HSE06 ΔSCF on r2SCAN+rVV10 geometries gives a surface Zr atom (bonded to 6 O, and to O of the adsorbate; 1.8 Å below the adsorbate-free surface's top heavy atom) beside reacted MeSO3H (split into CH3O3S (on Zr) and H (on O)) on hydroxyl-covered monoclinic ZrO2(-111) with a bridging OH density of 4.5 × 10¹⁴ cm⁻² (coverage 0.75 per nm²) (remark: its lab check passed, but had no case like this; its calibration, in a metal, may not carry over; other products may be lower; less sure for a transition metal in a compound) a core-level Zr 3d5/2 binding energy (from the vacuum level of the adsorbate-free surface, calibrated to one measured line) of 186.31 eV.